Calculated properties

formula	symmetry	case	functional	remark	result
K2MnH6	Fm-3m	(110) surface, 8.6 Å film	MS0	doubtful: it includes the strain energy of another functional's geometry	surface energy σ 0.22 J m-2
A15 triniobium aluminide	-	-	r2SCAN	-	D(E) averaged from about 0.4 eV below to about 0.4 eV above EF 1.221 states/eV per atom
Sn2Ge2Si3C	Pm	-	PBEsol	-	D(E) averaged from about 0.4 eV below to about 0.4 eV above EF 0.139 states/eV per atom; alloy formation enthalpy from the R3m parent compounds Ge4Si3C and Sn4Si3C 20.50 meV per atom
B5P2As2Sb	Imm2	Hg_{B} defect (next to 2 As and 2 Sb), 1 in every 25 substituted	HSE06	doubtful: it includes the strain energy of another functional's geometry	substitutional energy 3.78 eV